DFT results

- CO2 [Cmce], O-site N (NO): r2SCAN+rVV10, against HSE06's band edges deepest defect level measured from the nearest band edge 3.92 eV, donor ionization energy ΔE_D from the conduction band edge 8.20 eV, acceptor level position above E_v 4.52 eV, classical capture barrier height in the configuration coordinate diagram 7.22 eV, photon energy at the acceptor emission maximum 3.98 eV
- Ba23HgSb8(BO3)8 [P3m1]: r²SCAN modulus of elasticity in shear 26 GPa, elastic modulus 65 GPa
- BaGa2Te4 [I422]: derived from a search for surface states (r2SCAN) surface band gap as a percentage of the bulk gap at the semi-local level 100 %
- Cu16ZnGa15Se16S15At [P1]: r2SCANh formation energy with respect to competing phases 17 meV per atom
- Sc2W5B7 [Cmcm]: r²SCAN modulus of elasticity in shear 209 GPa, elastic modulus 504 GPa
- In19As14Te7 [P31m]: r²SCAN volume 31.1 Å3/atom
- RbSbO3 [R-3]: r2SCAN+rVV10 volume 16.3 Å3/atom
- Pt5Te6 [R-3m]: r2SCAN+D4 bulk modulus B 61 GPa